Simulation summary

crystal & case & method & remark & shortest Al–O bond length [angstrom] & longest Al-O bond distance [angstrom] \\
\hline
bare (0001) surface of α-Al$_{2}$O$_{3}$ & surface Al atom (bonded to 5 O; 1.5 Å below the adsorbate-free surface's top heavy atom) beside reacted CF2 (split into CF (on Al and O) and F (on Al)), adsorbed at a surface density of 0.73 × 10¹⁴ per cm² & r2SCAN+rVV10 & other products may be lower & 1.78 & 1.90 \\